Calculated properties

crystal; space group; functional; result
RbBeP; Pnma; r2SCAN+rVV10; "electron mass (along b) 0.61 m_e; electron mass (along a) 2.0 m_e; electron mass (along c) 4.6 m_e"
Sc3Mg2Hf2; Cmmm; r2SCAN; volume 23 Å³/atom
Ta6NbMo5; Cmmm; r2SCAN; "interband ε2 (3 eV) 20; interband ε2 (5 eV) 19"
LaTa4N6; Cmcm; r2SCAN; "permittivity at 633 nm (ε1) -1.5; permittivity at 633 nm (ε2) 21"
Ag5Ge; Cmmm; r2SCAN; formation energy 0.1 eV/atom
C14H32CaN10O16; P-1; r2SCAN+rVV10; "mean Bader basin volume (Ca) 12.0 Å³; mean Bader basin volume (C) 6.5 Å³; mean Bader basin volume (O) 17.8 Å³; mean Bader basin volume (N) 13.5 Å³; mean Bader basin volume (H) 3.1 Å³"
C18H16ClN2OP; P-1; r2SCAN+rVV10; "electron density of states mass 12 m_e; effective density of conduction states at 300 K 1e+21 per cm³; distance to the next conduction band 0.00 eV; hole mass 12 m_e; hole density of states mass 9.5 m_e; effective density of valence states at 300 K 7.4e+20 per cm³"
rock-salt HgSe; Fm-3m; r2SCAN; "mean Bader basin volume (Hg) 22.2 Å³; mean Bader basin volume (Se) 25.1 Å³"